Simulation summary

[r²SCAN] Ir2NiPt2 in R-3m: net spin moment = 0.2 Bohr magnetons per atom
[WC] B1 CrC, +0.8% isotropic strain within the (110) plane: net spin moment = 0.7 Bohr magnetons per atom
[GGA-PBEsol] cubic TiCo₂In in No. 225, in the unit cell of HfCo₂In: net spin moment = 0.3 Bohr magnetons per atom
[GGA-PBEsol] cubic FeIr₇ in No. 225, external pressure of 20 GPa (remark: not the ground state): net spin moment = 0.1 Bohr magnetons per atom